Calculated properties

harmonic transition-state theory on RPBE//rev-vdW-DF2 predicts that the reaction H2* → 2 H* on Ir(211) precovered with 2.2 (MeCp) per nm² (1.82 nm² cell) (remark: it may split as it lands; the barrier may be too high, as the path starts above the reactants' lowest state; the saddle is mainly another motion than the bond's breaking) has a lg(k$_{fwd}$/s⁻¹) at 200 °C of 2.7, a lg(k$_{fwd}$/s⁻¹) at 300 °C of 4.3 and a lg(k$_{fwd}$/s⁻¹) at 400 °C of 5.4. harmonic transition-state theory on optB88-vdW//rev-vdW-DF2 predicts that the reaction Rh(EtCp)(CO)2* → Rh(cyclo[C(CHCH3)CHCHCHCH])(CO)2* + H* on Rh(111) precovered with 10.2 H per nm² (1.57 nm² cell) (remark: the same calculation in rev-vdW-DF2 missed its lab check on clean surfaces' barriers; may be too fast, as any rise to the separated fragments isn't counted) has a lg(k$_{fwd}$/s⁻¹) at 200 °C of 7.5, a lg(k$_{fwd}$/s⁻¹) at 300 °C of 8.4, a lg(k$_{fwd}$/s⁻¹) at 400 °C of 9.0 and a log10 of the unblocked reaction probability per gas-surface encounter at 300 °C (no blocking by the layer) of 0.0. harmonic transition-state theory on RPBE//rev-vdW-DF2 predicts that the dissociation of HCN* into CN* and H* on the Si-terminated Mo$_{3}$Si(110) surface precovered with 17.7 Si atoms/nm² (1.35 nm² cell) (remark: the surface itself rearranges; the search may have missed a lower arrangement of the layer; the saddle is mainly another motion than the bond's breaking) has a lg(k$_{fwd}$/s⁻¹) at 200 °C of 2.7, a lg(k$_{fwd}$/s⁻¹) at 300 °C of 4.9, a lg(k$_{fwd}$/s⁻¹) at 400 °C of 6.4 and a log10 of the reaction probability per gas-surface collision at 300 °C of -7.3. harmonic transition-state theory on rev-vdW-DF2 gives AlClF$_{2}$* → AlClF* + F* on Al/Ru-terminated RuAl(110) (remark: this method missed its lab check on barriers) a lg(k$_{fwd}$/s⁻¹) at 200 °C of 7.8, a lg(k$_{fwd}$/s⁻¹) at 300 °C of 8.8, a lg(k$_{fwd}$/s⁻¹) at 400 °C of 9.5, a log10(k$_{rev}$/s⁻¹) at 300 °C, per site at unit coverages of 12.7 and a log10 of the reaction probability per gas-surface collision at 300 °C of 0.0. harmonic transition-state theory on optB88-vdW//rev-vdW-DF2 gives cleavage of SiHCl$_{3}$* into SiCl$_{3}$* + H* on a tetragonal MoSi$_{2}$(112) slab terminated by Si and pre-covered by 1.8 C$_{6}$H$_{6}$ per nm² (1.65 nm² cell) (remark: the same calculation in rev-vdW-DF2 missed its lab check on clean surfaces' barriers; only an estimate, as no saddle converged; may be too fast, as any rise to the separated fragments isn't counted) a lg(k$_{fwd}$/s⁻¹) at 200 °C of 6.9, a lg(k$_{fwd}$/s⁻¹) at 300 °C of 7.8 and a lg(k$_{fwd}$/s⁻¹) at 400 °C of 8.4. harmonic transition-state theory on optB88-vdW//rev-vdW-DF2 predicts that CH$_{2}$CHCH$_{2}$(ads) → CH$_{2}$CHCH(ads) + H(ads) on Al-terminated NiAl(100) (remark: the same calculation in rev-vdW-DF2 missed its lab check on barriers) has a lg(k$_{fwd}$/s⁻¹) at 200 °C of 1.4, a lg(k$_{fwd}$/s⁻¹) at 300 °C of 3.6, a lg(k$_{fwd}$/s⁻¹) at 400 °C of 5.1 and a log10(k$_{rev}$/s⁻¹) at 300 °C, per site at unit coverages of 2.0. harmonic transition-state theory on optB88-vdW//rev-vdW-DF2 gives the CHCNH$_{2}$* → CHCNH* + H* step on a η2-CuAl(001) slab with Al/Cu termination, Miller indices referred to axes b < c < a (remark: the same calculation in rev-vdW-DF2 missed its lab check on barriers) a lg(k$_{fwd}$/s⁻¹) at 200 °C of -0.6, a lg(k$_{fwd}$/s⁻¹) at 300 °C of 1.7, a lg(k$_{fwd}$/s⁻¹) at 400 °C of 3.4, a log10(k$_{rev}$/s⁻¹) at 300 °C, per site at unit coverages of 0.3 and a log10 of the reaction probability per gas-surface collision at 300 °C of 0.0. harmonic transition-state theory on r²SCAN+rVV10//rev-vdW-DF2 predicts that the reaction TiI4* + SiI3* → TiI3* + SiI4* on Si-terminated C49-TiSi2(021) (axes a < c < b) (remark: the same calculation in rev-vdW-DF2 missed its lab check on barriers; the surface itself rearranges; an adsorbate has partly split; close to its periodic image, so may depend on the cell's size; further bonds break past the saddle) has a log₁₀(k$_{1}$/s⁻¹), forward step, per site with θ = 1 for each adsorbed reactant, T = 200 °C of -0.7, a log₁₀(k$_{1}$/s⁻¹), forward step, per site with θ = 1 for each adsorbed reactant, T = 300 °C of 1.9 and a log₁₀(k$_{1}$/s⁻¹), forward step, per site with θ = 1 for each adsorbed reactant, T = 400 °C of 3.7. harmonic transition-state theory on optB88-vdW//rev-vdW-DF2 gives MoO$_{2}$* → MoO* + O* on Mo(110) precovered with 7.1 C/nm² (1.12 nm² cell) (remark: the same calculation in rev-vdW-DF2 missed its lab check on clean surfaces' barriers; the surface itself rearranges; the layer has a lower arrangement that the search missed; the search may have missed a lower arrangement of the layer; may include a further rebuilding of the surface) a lg(k$_{fwd}$/s⁻¹) at 200 °C of -1.0, a lg(k$_{fwd}$/s⁻¹) at 300 °C of 1.5 and a lg(k$_{fwd}$/s⁻¹) at 400 °C of 3.2. harmonic transition-state theory on optB88-vdW//rev-vdW-DF2 predicts that the reaction HCHO* → HCO* + H* on Al/Cu-terminated θ-CuAl2(101) (remark: the same calculation in rev-vdW-DF2 missed its lab check on barriers) has a lg(k$_{fwd}$/s⁻¹) at 200 °C of 2.7, a lg(k$_{fwd}$/s⁻¹) at 300 °C of 4.6, a lg(k$_{fwd}$/s⁻¹) at 400 °C of 5.9 and a log10 of the reaction probability per gas-surface collision at 300 °C of 0.0. harmonic transition-state theory on rev-vdW-DF2 gives the reaction Ru(Me-amd)2(CO)2* → Ru(Me-amd)2(CO)* + CO* on Ru(10-15) precovered with 5.9 O per nm² (1.69 nm² cell, Me-amd: N,N'-dimethylacetamidinate) (remark: this method missed its lab check on clean surfaces' barriers; the layer rearranges into a higher form than its reference, and a lower one may exist; the search may have missed a lower arrangement of the layer; only an estimate, as no saddle converged; may be too fast, as any rise to the separated fragments isn't counted) a lg(k$_{fwd}$/s⁻¹) at 200 °C of 6.5, a lg(k$_{fwd}$/s⁻¹) at 300 °C of 7.7, a lg(k$_{fwd}$/s⁻¹) at 400 °C of 8.5 and a log10 of the unblocked reaction probability per gas-surface encounter at 300 °C (no blocking by the layer) of 0.0. harmonic transition-state theory on RPBE//rev-vdW-DF2 predicts that Al(N(CH$_{3}$)$_{2}$)3F* ⟶ Al(N(CH$_{3}$)$_{2}$)3* + F* over Al-terminated D023-ZrAl$_{3}$(110) has a lg(k$_{fwd}$/s⁻¹) at 200 °C of 10.4, a lg(k$_{fwd}$/s⁻¹) at 300 °C of 11.0, a lg(k$_{fwd}$/s⁻¹) at 400 °C of 11.5 and a log10(k$_{rev}$/s⁻¹) at 300 °C, per site at unit coverages of 6.4.